First-principles data

Compound  Functional  Hf-O distance (reacting bond in the first reactant) [Å]  Hf-O Mayer bond order (reacting bond in the first reactant)  Hirshfeld charge on the Hf in the first reactant [e]  H-N distance (reacting bond in the second reactant) [Å]  H-N Mayer bond order (reacting bond in the second reactant)
gas-phase proton-transfer reaction Hf(CH3O)4 + N2H4 → Hf(NH2NH)(CH3O)3 + CH3OH  ωB97X-D3(BJ)  1.93  0.98  0.88  1.02  0.99